Simulation summary

crystal  space group  expt.  theory  result
Li-La-Pd compound Li₂LaPd₂  I4/mmm, tetragonal  -  r²SCAN+rVV10  density 6.29 g/cm³; energy relative to competing phases 3 meV per atom; atomization energy per atom 3.79 eV atom⁻¹; Fermi-level density of states 0.34 per eV per atom
AgMnFeO4  P2/m  -  r²SCAN+U  density 5.11 g/cm³; energy relative to competing phases 46 meV per atom
potassium palladium phosphide K₂PdP₂  Cmcm, orthorhombic  density 3.142 g/cm³ (K2PdAs2 type, X-ray)  DFT (r2SCAN)  density 3.33 g/cm³; energy relative to competing phases 207 meV per atom; atomization energy per atom 2.95 eV atom⁻¹; Fermi-level density of states 0.53 per eV per atom
barium calcium zirconium oxide BaCaZr₂O₆  Pmc2₁, orthorhombic  -  DFT (r2SCAN)  density 5.42 g/cm³; energy relative to competing phases 42 meV per atom; atomization energy per atom 6.81 eV atom⁻¹
yttrium nickel silicide YNi₃Si₂  P6/mmm, hexagonal  -  DFT (r2SCAN)  density 6.48 g/cm³; energy relative to competing phases 45 meV per atom; atomization energy per atom 5.29 eV atom⁻¹; Fermi-level density of states 0.60 per eV per atom
Li-Sc-Bi compound Li₃ScBi₂  I4̄2d, tetragonal  -  r²SCAN+rVV10  density 5.26 g/cm³; energy relative to competing phases 50 meV per atom; atomization energy per atom 3.01 eV atom⁻¹
manganese tantalum oxide Mn₂Ta₂O₉  C2/m, monoclinic  -  r²SCAN+U  density 7.33 g/cm³; energy relative to competing phases 54 meV per atom
strontium ruthenium technetium oxide Sr₃Ru₂Tc₂O₁₂  P4̄, tetragonal  -  DFT (r2SCAN)  density 6.00 g/cm³; energy relative to competing phases 44 meV per atom; atomization energy per atom 5.44 eV atom⁻¹; Fermi-level density of states 0.12 per eV per atom